crystal & space group & theory & calculated energy by which the lowest direct gap exceeds the band gap with the DD-RSH-CAM functional [eV] \\
\hline
orthorhombic Ba$_4$Hf$_4$O$_{11}$(O$_2$) & Immm & DD-RSH-CAM with spin-orbit coupling & 0.09 \\
wolframite-type MgWO$_4$ & P2/c & DD-RSH-CAM with spin-orbit coupling & 0.09 \\
monoclinic SiTeS & Cc & DD-RSH-CAM with spin-orbit coupling & 0.34 \\
iodargyrite (AgI) & - & DD-RSH-CAM with spin-orbit coupling & 0.00 \\
tetragonal Ba$_9$Hg$_2$Te$_9$ & I4/mmm & DD-RSH-CAM with spin-orbit coupling & 0.26 \\
triclinic Al$_2$O$_2$(TeO$_3$) & P$\bar{1}$ & DD-RSH-CAM with spin-orbit coupling & 0.34 \\
orthorhombic In$_2$AlN$_3$ & Cmc2$_1$ & DD-RSH-CAM with spin-orbit coupling & 0.00 \\
trigonal Li$_3$Ag$_{15}$IBr$_{17}$ & P31m & DD-RSH-CAM with spin-orbit coupling & 0.00 \\
tetragonal Al$_2$SbP & I$\bar{4}$2d & DD-RSH-CAM with spin-orbit coupling & 0.00 \\
Y2CF2 & P-3m1 & DD-RSH-CAM with spin-orbit coupling & 0.19 \\
tetragonal BaO2 & I4/mmm & DD-RSH-CAM with spin-orbit coupling & 0.00 \\
orthorhombic NaLaTi$_2$O$_6$ & Cmcm & DD-RSH-CAM with spin-orbit coupling & 0.03 \\
trigonal LiMgAlO$_3$ & P3$_1$12 & DD-RSH-CAM & 0.00 \\
trigonal Sr$_2$Si$_2$H$_7$ & P$\bar{3}$ & DD-RSH-CAM with spin-orbit coupling & 0.98 \\
orthorhombic OsSbS & Fdd2 & DD-RSH-CAM with spin-orbit coupling & 0.32 \\
trigonal GaAl$_2$N$_3$ & P3m1 & DD-RSH-CAM with spin-orbit coupling & 0.00 \\
trigonal MgAlSbTe & P3m1 & DD-RSH-CAM with spin-orbit coupling & 0.00 \\
monoclinic Ca$_4$BiI$_5$ & C2/m & DD-RSH-CAM with spin-orbit coupling & 0.08 \\
CuAl3PN5 & P-421m & DD-RSH-CAM with spin-orbit coupling & 0.77 \\
monoclinic AlTe & C2/m & DD-RSH-CAM with spin-orbit coupling & 0.11 \\
orthorhombic SrAg$_2$SiS$_4$ & I222 & DD-RSH-CAM with spin-orbit coupling & 0.41 \\